crystal & space group & case & functional & volume per atom [Å³ per atom] \\
\hline
monoclinic Cd₂Si₂PSbAs₂ & C2 & +1% [010] uniaxial strain & mBEEF & 24.7 \\